Computed values

According to HSE06 at r2SCAN's lattice, a Si–N defect pair (Si_In–N_O) in bixbyite In2O3 (charge 0, C1 symmetry, local vibrational mode: the 2nd highest of 7 found about its light atoms, mainly a stretch of O-Si) (remark: its lab check passed, but had no case like this; the structure may be metastable in r2SCAN) has a wave number within the harmonic approximation of 742 1/cm.

According to vdW-DF2, SiH2Cl2 adsorbed on bare TiN(100) (coverage 0.86 per nm², intact) (remark: the same calculation in r2SCAN+rVV10 missed its lab check; at best metastable, as a reacted form is lower in r2SCAN+rVV10) has an adsorption energy, defined as E(adsorbate/surface) − E(surface) − E(free adsorbate) of -1.18 eV.

At the rev-vdW-DF2 level, the reaction of adsorbed IrF6 with adsorbed AlH2 to form adsorbed IrF5 and AlH2F on Ir(111) (remark: this method missed its lab check; a bond is so stretched that an adsorbate may be little more than its pieces; a lower path, on which other bonds change too, may exist) shows a ΔE‡ from the separately adsorbed reactants of 0.16 eV.

At the rev-vdW-DF2 level, the reaction Al(C2H5)Br2* → AlBr2* + C2H5* on Al-terminated γ-TiAl(110) (remark: this method puts whole depositions too far uphill) shows a reaction energy with each species adsorbed separately of 0.23 eV.